Simulation summary

## antiperovskite SnSr₃O
r²SCAN+rVV10 results
Raman scattering efficiency S of the strongest mode: 0 ×10⁻⁹ per cm per sr
differential Raman cross section per unit volume summed over all lines: 0 ×10⁻⁹ per cm per sr

## CsCl-type ZnAg
r2SCAN results
Raman scattering efficiency S of the strongest mode: 0 ×10⁻⁹ per cm per sr
differential Raman cross section per unit volume summed over all lines: 0 ×10⁻⁹ per cm per sr